Calculations on MoSbO4 in No. 33 with r2SCAN+U yield a volumetric mass density of 5.77 g cm⁻³ and a decomposition energy (negative if stable) of 41 meV/atom.

With r2SCAN+rVV10, we obtain for CuPdVP2 in No. 115 a volumetric mass density of 5.88 g cm⁻³, a cohesive energy per atom of 4.56 eV/atom and an electronic DOS g(E_F) of 0.275 per eV per atom.

Calculations on CrInZn2S5 in No. 6 with r2SCAN+rVV10 yield a volumetric mass density of 4.08 g cm⁻³, a decomposition energy (negative if stable) of 51 meV/atom and a cohesive energy per atom of 3.70 eV/atom.

Calculations on ScIn4N5 in R3m with r2SCAN meta-GGA yield a volumetric mass density of 6.43 g cm⁻³, a decomposition energy (negative if stable) of 100 meV/atom and a cohesive energy per atom of 4.17 eV/atom.

With r2SCAN meta-GGA, we obtain for W2Si in No. 70 a volumetric mass density of 15.21 g cm⁻³, a decomposition energy (negative if stable) of -1 meV/atom, a cohesive energy per atom of 7.03 eV/atom and an electronic DOS g(E_F) of 0.39 per eV per atom.

Calculations on TiZr3B8 in No. 47 with r2SCAN meta-GGA yield a volumetric mass density of 5.71 g cm⁻³, a decomposition energy (negative if stable) of 29 meV/atom, a cohesive energy per atom of 6.99 eV/atom and an electronic DOS g(E_F) of 0.10 per eV per atom.

With r2SCAN meta-GGA, we obtain for AlIn2 in No. 147 a volumetric mass density of 6.13 g cm⁻³, a cohesive energy per atom of 2.78 eV/atom and an electronic DOS g(E_F) of 0.40 per eV per atom.

Calculations on AuScTe3 in C2/m (no spin) with r2SCAN+rVV10 yield a volumetric mass density of 6.79 g cm⁻³, a cohesive energy per atom of 3.80 eV/atom and an electronic DOS g(E_F) of 0.088 per eV per atom.